First-principles data

formula & space group & system & functional & remark & specific surface energy [J/m^2] \\
\hline
LaAg2Al2 & I4/mmm & (100) surface, 9.0 Å film & DFT-r2SCAN & - & 1.21 \\
Au$_6$Ag$_5$Cu & Immm & (001) face, 18.2 Å film & SG4 & doubtful: it includes the strain energy of another functional's geometry & 1.18 \\
Ta3Mo & Pmma & (001) surface, 9.2 Å film & PET-OMAD-S (machine-learned potential) & - & 2.60 \\
ScBiO3 & P21/c & (001) surface, 15.0 Å film & DFT-PBEsol & - & 0.49 \\
L12 NbIr$_3$ & - & (311) face, 7.0 Å film & PET-MAD-S 1.6 (machine-learned potential) & - & 3.37 \\
ordered NbW$_{0.5}$Mo$_{0.5}$ & P4/mmm & (110) face, 4.5 Å film & BEEF-vdW & doubtful: it includes the strain energy of another functional's geometry & 2.80 \\
Mn$_2$FeCo & I4/mmm & (100) face, 3.4 Å film & MEAM (force field) & - & 1.83 \\
Pd$_4$Ag$_5$ & I4/mmm & (001) face, 7.9 Å film & EAM (force field) & - & 1.23 \\
YAgSSe & R$\bar{3}$m & (10$\bar{1}$1) face, 11.2 Å film & DFT-r2SCAN & - & 0.81 \\
TaNi$_7$As$_2$ & I4/mmm & (100) face, 3.7 Å film & SOGGA & doubtful: it includes the strain energy of another functional's geometry & 2.01 \\
FeBi2F8 & C2/m & (110) surface, 11.5 Å film & DFT-PBEsol & - & 0.50 \\
FeIr$_5$ & Cm & (010) face, 6.8 Å film & DFT (LDA) & doubtful: it includes the strain energy of another functional's geometry & 3.93 \\
Zr$_3$Mn$_3$Ge$_2$Si & P$\bar{6}$2m & (10$\bar{1}$0) face, 5.7 Å film & MACE-MPA-0 (machine-learned potential) & - & 1.95 \\
NbAu$_2$ & P6/mmm & (10$\bar{1}$0) face, 8.0 Å film & DFT-PBEsol & - & 2.19 \\
La3Fe2B2N3 & I4/mmm & (100) surface, 3.6 Å film & DFT-r2SCAN & - & 1.35 \\
MgY2Au & P4/mmm & (110) surface, 12.9 Å film & DFT-r2SCAN & - & 1.07 \\
Nb$_3$Al$_2$ & P4/mbm & (100) face, 17.4 Å film & WC & doubtful: it includes the strain energy of another functional's geometry & 2.61 \\
LuCuAs$_2$ & P4/nmm & (100) face, 9.5 Å film & mBEEF & doubtful: it includes the strain energy of another functional's geometry & 1.15 \\
Sr$_2$CdSb$_2$ & Cmc2$_1$ & (100) face, 4.7 Å film & HISS & doubtful: it includes the strain energy of another functional's geometry & 0.69 \\
YNiAu & P2$_1$/c & (001) face, 13.7 Å film & DFT (LDA) & doubtful: it includes the strain energy of another functional's geometry & 1.94 \\
Zr$_4$IrGa & I422 & (100) face, 9.9 Å film & PET-OMAD-S (machine-learned potential) & - & 1.89 \\
CaYPd$_4$Al$_2$ & P$\bar{6}$m2 & (11$\bar{2}$0) face, 6.5 Å film & HSE12s & doubtful: it includes the strain energy of another functional's geometry & 1.22 \\
Sc2InN3 & Cmcm & (001) surface, 4.5 Å film & PET-OMAD-S+D3(BJ) (machine-learned potential) & - & 1.60 \\
SrYCuS$_3$ & P2$_1$/m & (010) face, 5.8 Å film & HISS & doubtful: it includes the strain energy of another functional's geometry & 0.98 \\
La$_3$Pt$_2$CuIn$_3$ & P$\bar{6}$2m & (10$\bar{1}$0) face, 20.0 Å film & SevenNet-l3i5 (machine-learned potential) & - & 0.75 \\
ordered Ti$_2$In$_{0.5}$Ga$_{0.5}$ & C2/m & (100) face, 13.5 Å film & DFT-PBEsol & - & 2.37 \\
Sc2ZrPd & P4/mmm & (110) surface, 4.6 Å film & DFT-r2SCAN & - & 1.27 \\
In$_3$PAs$_2$ & Imm2 & (100) face, 8.5 Å film & DFT-PBEsol & - & 0.58 \\
Sc$_2$NiAl$_4$Si$_2$ & I4/mmm & (001) face, 9.3 Å film & DFT (LDA) & doubtful: it includes the strain energy of another functional's geometry & 1.35 \\
Fe$_2$Ir$_3$Zn & P4/mmm & (101) face, 5.2 Å film & MACE-MPA-0 (machine-learned potential) & - & 2.12 \\
Ti$_4$Ag$_3$ & I4/mmm & (110) face, 8.1 Å film & r²SCAN+rVV10 & - & 2.12 \\
CaSn2Se3 & C2/m & (010) surface, 6.3 Å film & PBEsol+SOC & doubtful: it includes the strain energy of another functional's geometry & 0.65 \\